Computed values

Calculations on Li3As4O12 (C2/m) (start: HSE06) with spin-polarised G₀W₀@HSE06 (with r²SCAN+U's spin-orbit coupling added) yield an exchange splitting of the conduction band minimum from G0W0 on top of HSE06 including spin-orbit coupling of 3.70 eV.